We ran rev-vdW-DF2 on the band of the Hf-O stretch of OH bonded to Hf (mixed with the motion of the slab's own bonds; the highest in wavenumber of 3 such; one mode per cell) at the reacting site before the step Hf-O-H* + ZrCl4 → Hf-O-ZrCl3* + HCl (earlier: HfCl4 binds at O-H and loses Cl as HCl, then H2O replaces the grafted group's Cl with OH, releasing HCl (three times)) on α-cristobalite SiO2(101) with 4.9 single silanols per nm² (1.6 nm² cell) (remark: not checked against measurements; less sure, as it couples to atoms that were held) and found that its infrared intensity (per cell, field normal to the surface) is 7.9 km/mol. When thermal ALD of Mo on Mo(321) from Mo(CO)6, then HCOOH (doses: 10 Pa for 2 s then 100 Pa for 10 s, with 5 s purges) is calculated with a mean-field microkinetic model on rev-vdW-DF2 (worse than guessing on published processes) (remark: this model missed its lab check; every site acts as a step edge in the model; the model has no sink for the precursor's carbon, so any that stays limits growth; saturation is unsure, as dense layers rebuild the surface; no growth of Mo, with solid C favoured; that may be false, as this functional puts deposition too far uphill; not yet steady), the net Mo growth per cycle (100 °C) is 0.067 atoms/nm². When an O atom (bonded to 3 In and 1 Zn; 3.82 Å from the defect) at interstitial H (charge -1; as a hydroxyl; nearest metals Ga at 2.4 Å, Zn at 2.6 Å, Zn at 2.6 Å, In at 2.8 Å and Ga at 2.9 Å) in amorphous 2:2:1 indium-gallium-zinc oxide is calculated with HSE06 on r2SCAN geometries (remark: such values missed their lab check; a learned potential made the glass; it may ionize in a larger cell; metals trap two of the electrons, and in HSE06 such forms are almost never as stable as charge +1), the quadrupole coupling C_Q of ¹⁷O is 2.67 MHz. We ran CCSD(T)//PBE0-D3(BJ) on the gas-phase reaction BiH2(OSiMe3) → BiH + SiMe3(OH) (remark: not checked against measurements; spin-orbit coupling is treated only roughly) and found that its reaction enthalpy at 298 K is 8.8 kJ/mol. We ran DFT-r2SCAN on a Ga atom (bonded to 4 O; to 5 O without the defect; 2.29 Å from the defect) at an O vacancy (charge +2; the missing O was bonded to 1 In, 1 Ga and 1 Zn; nearest metals In at 2.1 Å, Ga at 2.3 Å, Zn at 2.4 Å, In at 3.0 Å and In at 3.4 Å) in InGaZnO₄ (amorphous) (remark: such values missed their lab check; a learned potential made the glass) and found that its quadrupole coupling C_Q of ⁷¹Ga is 26.8 MHz and its field-gradient asymmetry η is 0.45. We ran r2SCAN+rVV10//rev-vdW-DF2 on the reaction dmpd* + O* → CH3C(CH)CHC(CH2)CH3* + OH* on Ru(0001) (dmpd: 2,4-dimethylpentadienyl) (remark: not checked against measurements) and found that its reaction energy (each species adsorbed separately) is 0.35 eV. We ran rev-vdW-DF2 on the reaction Al(C2H5)2(EtCp)* → Al(C2H5)(EtCp)* + C2H5* on Al-terminated RuAl(100) and found that its Al-C distance in the transition state (breaking bond) is 2.45 Å, its magnitude of the transition state's imaginary frequency (rigid slab) is 46 cm-1, its net Bader charge on the adsorbate in the transition state is -1.41 e and its zero-point correction to the forward barrier is 0.02 eV. We ran r2SCAN+rVV10 on the etch step (*N)HfF3 + HF(g) → *NH + HfF4(g) (HF breaking the last Hf-N back bond; once the site has reacted with 2 HF; Hf in place of the reacting Si atom; the site also has a dative bond to *NH2) on β-Si₃N₄(0001) with 6.0 × 10¹⁴ NH₂/cm² and 6.0 × 10¹⁴ NH/cm² (cell area 1.50 nm²) and found that its length of the new N-H bond in the product is 1.01 Å. We ran ωB97X-D3(BJ) on gaseous Ge(OAc)2⁺ (doublet, cation of: bis(acetato)germanium) and found that its Hirshfeld charge on the Ge atom is 0.70 e, its Hirshfeld charge on each acetato ligand is 0.15 e, its Hirshfeld spin population on the Ge atom is 0.64 and its Hirshfeld spin population on each acetato ligand is 0.18. We ran PBEsol on r2SCAN geometries on amorphous WO₃ with one added Li atom (charge state +1, EF at midgap, averaged over the lowest-energy site of each cell) (remark: not checked against measurements; a learned potential made the glass; the glass settled further in some cells) and found that its solution energy (against bulk Li) is -4.36 eV and its solution energy (against a free Li atom) is -6.04 eV. We ran r2SCAN ΔSCF on r2SCAN+rVV10 geometries on an O atom (in OH; bonded to H, and to Si of the surface) of reacted HCOOH (split into OH (on Si) and CHO (on Co and Si)) on CoSi₂(111) without adsorbates, its outer trilayer consisting of one Co plane between two Si planes (θ = 0.91 nm⁻²) (remark: not checked against measurements; other products may be lower) and found that its core-level O 1s binding-energy shift (relative to O bonded to H and C in gaseous HCOOH, after adding the adsorbate-free surface's work function) is -4.21 eV, its initial-state part of the O 1s shift (relative to O bonded to H and C in gaseous HCOOH, after adding the adsorbate-free surface's work function) is -0.76 eV and its final-state (screening) part of the O 1s shift (relative to O bonded to H and C in gaseous HCOOH, after adding the adsorbate-free surface's work function) is -3.45 eV. When the reaction cyclo[CCCHCHCH]* → CHCHCHCC* on Ni-terminated δ-Ni2Si(100) (axes b < a < c) is calculated with rev-vdW-DF2 (remark: not checked against measurements), the reaction energy (each species adsorbed separately) is 0.79 eV.